Calculated properties

With DFT (PBE), we obtain for InGaPAs [Cm] (+1.5% biaxial strain in the (001) plane) (remark: doubtful: the gap is so narrow that the bands may be crossed or inverted) a calculated band gap of 0.11 eV.
Calculations on ordered Hf0.5Zr0.5SiO4 [I-4m2, No. 119] ((110) plane strained biaxially by -1.5%) with DFT (PBE) yield a calculated band gap of 4.82 eV.
Calculations on ordered Sc0.5Al0.5N [P-4m2, No. 115] with HSE03 yield a calculated band gap of 3.14 eV.
Calculations on CdGeIn2O6 [R3, No. 146] with PBE+D3 yield a calculated band gap of 0.77 eV.